First-principles data

Ag1 Br3 Li1 Rb1 (P2₁/m) | r2SCAN + spin-orbit coupling | magnitude of the valence-band spin splitting 0.00 meV | valence-band spin-splitting strength αv 0.00 eV Å | spin-splitting energy ΔE (CB) 0.00 meV | conduction band spin splitting parameter αc 0.00 eV Å
dithallium tritelluride (Tl₂Te₃) (C2/c) | r2SCAN + spin-orbit coupling | magnitude of the valence-band spin splitting 0.00 meV | valence-band spin-splitting strength αv 0.00 eV Å | spin-splitting energy ΔE (CB) 0.00 meV | conduction band spin splitting parameter αc 0.00 eV Å
Ir1 P1 Se1 (Pmn2₁) | r2SCAN + spin-orbit coupling | magnitude of the valence-band spin splitting 98 meV | spin-splitting energy ΔE (CB) 0.00 meV | conduction band spin splitting parameter αc 0.19 eV Å
Ag1 In2 O6 Sb1 (R3) | r2SCAN + spin-orbit coupling | magnitude of the valence-band spin splitting 110 meV | spin-splitting energy ΔE (CB) 0.00 meV | conduction band spin splitting parameter αc 0.06 eV Å
Hf2ON2 (P1) | r2SCAN + spin-orbit coupling | magnitude of the valence-band spin splitting 39 meV | spin-splitting energy ΔE (CB) 0.00 meV
CsRb2AsS4 (I-42m) | r2SCAN + spin-orbit coupling | magnitude of the valence-band spin splitting 0.00 meV | spin-splitting energy ΔE (CB) 0.00 meV
Ag1 S5 Se1 (P1̄) | r2SCAN + spin-orbit coupling | magnitude of the valence-band spin splitting 0.00 meV | valence-band spin-splitting strength αv 0.00 eV Å | spin-splitting energy ΔE (CB) 0.00 meV | conduction band spin splitting parameter αc 0.00 eV Å
AuO (P21/c) | r2SCAN + spin-orbit coupling | magnitude of the valence-band spin splitting 0.00 meV | valence-band spin-splitting strength αv 0.00 eV Å | spin-splitting energy ΔE (CB) 0.00 meV | conduction band spin splitting parameter αc 0.00 eV Å
beta-magnesium pyrophosphate (C2/m) | r2SCAN + spin-orbit coupling | magnitude of the valence-band spin splitting 0.00 meV | valence-band spin-splitting strength αv 0.00 eV Å | spin-splitting energy ΔE (CB) 0.00 meV | conduction band spin splitting parameter αc 0.00 eV Å
B2 Li4 N4 Ra1 (C2/c) | r2SCAN + spin-orbit coupling | magnitude of the valence-band spin splitting 0.00 meV | valence-band spin-splitting strength αv 0.00 eV Å | spin-splitting energy ΔE (CB) 0.00 meV | conduction band spin splitting parameter αc 0.00 eV Å
Ba2 Ca1 O15 Sr2 Ti5 (Pm) | r2SCAN + spin-orbit coupling | magnitude of the valence-band spin splitting 0.00 meV | spin-splitting energy ΔE (CB) 0.00 meV
Ag3 Mg2 O6 Sb1 (P3₁12) | r2SCAN + spin-orbit coupling | magnitude of the valence-band spin splitting 0.00 meV | spin-splitting energy ΔE (CB) 0.00 meV
C₁₂H₁₂CdCl₂N₂ (C2/c) | r2SCAN + spin-orbit coupling | magnitude of the valence-band spin splitting 0.00 meV | valence-band spin-splitting strength αv 0.00 eV Å | spin-splitting energy ΔE (CB) 0.00 meV | conduction band spin splitting parameter αc 0.00 eV Å
CsKSeS (P3m1) | r2SCAN + spin-orbit coupling | magnitude of the valence-band spin splitting 0.00 meV | spin-splitting energy ΔE (CB) 0.00 meV
In2 P2 S6 (Pc) | r2SCAN + spin-orbit coupling | magnitude of the valence-band spin splitting 4 meV | valence-band spin-splitting strength αv 0.05 eV Å | spin-splitting energy ΔE (CB) 1 meV
C₂₀H₃₀Cl₂O₂P₂Pt (P1̄) | r2SCAN + spin-orbit coupling | magnitude of the valence-band spin splitting 0.00 meV | valence-band spin-splitting strength αv 0.00 eV Å | spin-splitting energy ΔE (CB) 0.00 meV | conduction band spin splitting parameter αc 0.00 eV Å
BPSe4 (P222) | r2SCAN + spin-orbit coupling | magnitude of the valence-band spin splitting 0.00 meV | spin-splitting energy ΔE (CB) 0.00 meV | conduction band spin splitting parameter αc 0.09 eV Å
Br4 Cl2 Cs2 Th1 (C2/m) | r2SCAN + spin-orbit coupling | magnitude of the valence-band spin splitting 0.00 meV | valence-band spin-splitting strength αv 0.00 eV Å | spin-splitting energy ΔE (CB) 0.00 meV | conduction band spin splitting parameter αc 0.00 eV Å
I2 S1 Se1 Zr1 (P1̄) | r2SCAN + spin-orbit coupling | magnitude of the valence-band spin splitting 0.00 meV | valence-band spin-splitting strength αv 0.00 eV Å | spin-splitting energy ΔE (CB) 0.00 meV | conduction band spin splitting parameter αc 0.00 eV Å
Li1 Nb1 O6 Te1 (R3) | r2SCAN + spin-orbit coupling | magnitude of the valence-band spin splitting 3 meV | spin-splitting energy ΔE (CB) 1 meV
Ba1 In1 P2 Rb1 (C2/m) | r2SCAN + spin-orbit coupling | magnitude of the valence-band spin splitting 0.00 meV | valence-band spin-splitting strength αv 0.00 eV Å | spin-splitting energy ΔE (CB) 0.00 meV | conduction band spin splitting parameter αc 0.00 eV Å
B2 Ge1 Mg1 O6 (R3̄) | r2SCAN + spin-orbit coupling | magnitude of the valence-band spin splitting 0.00 meV | valence-band spin-splitting strength αv 0.00 eV Å | spin-splitting energy ΔE (CB) 0.00 meV | conduction band spin splitting parameter αc 0.00 eV Å
Sr2ScAlTe5 (Cmc21) | r2SCAN + spin-orbit coupling | magnitude of the valence-band spin splitting 0.00 meV | valence-band spin-splitting strength αv 0.05 eV Å | spin-splitting energy ΔE (CB) 0.00 meV | conduction band spin splitting parameter αc 0.06 eV Å
Ge3 Se2 Te1 (P2₁/m) | r2SCAN + spin-orbit coupling | magnitude of the valence-band spin splitting 0.00 meV | valence-band spin-splitting strength αv 0.00 eV Å | spin-splitting energy ΔE (CB) 0.00 meV | conduction band spin splitting parameter αc 0.00 eV Å
RbAc(SO4)2 (P-1) | r2SCAN + spin-orbit coupling | magnitude of the valence-band spin splitting 0.00 meV | valence-band spin-splitting strength αv 0.00 eV Å | spin-splitting energy ΔE (CB) 0.00 meV | conduction band spin splitting parameter αc 0.00 eV Å
C₆H₈F₅NS (P1̄) | r2SCAN + spin-orbit coupling | magnitude of the valence-band spin splitting 0.00 meV | valence-band spin-splitting strength αv 0.00 eV Å | spin-splitting energy ΔE (CB) 0.00 meV | conduction band spin splitting parameter αc 0.00 eV Å
K2IBr (Pmmn) | r2SCAN + spin-orbit coupling | magnitude of the valence-band spin splitting 0.00 meV | valence-band spin-splitting strength αv 0.00 eV Å | spin-splitting energy ΔE (CB) 0.00 meV | conduction band spin splitting parameter αc 0.00 eV Å
Hg1 Mg1 Se2 (P2₁/m) | r2SCAN + spin-orbit coupling | magnitude of the valence-band spin splitting 0.00 meV | valence-band spin-splitting strength αv 0.00 eV Å | spin-splitting energy ΔE (CB) 0.00 meV | conduction band spin splitting parameter αc 0.00 eV Å
Cs1 Ga2 O16 P5 (Pc) | r2SCAN + spin-orbit coupling | magnitude of the valence-band spin splitting 0.00 meV | spin-splitting energy ΔE (CB) 0.00 meV
RbTl3Br8 (C2/m) | r2SCAN + spin-orbit coupling | magnitude of the valence-band spin splitting 0.00 meV | valence-band spin-splitting strength αv 0.00 eV Å | spin-splitting energy ΔE (CB) 0.00 meV | conduction band spin splitting parameter αc 0.00 eV Å
In1 La1 Li2 O4 (I4̄2m) | r2SCAN + spin-orbit coupling | magnitude of the valence-band spin splitting 65 meV | spin-splitting energy ΔE (CB) 0.00 meV
Mg1 Ni1 O6 Y2 (P2₁/c) | r2SCAN + spin-orbit coupling | magnitude of the valence-band spin splitting 0.00 meV | valence-band spin-splitting strength αv 0.00 eV Å | spin-splitting energy ΔE (CB) 0.00 meV | conduction band spin splitting parameter αc 0.00 eV Å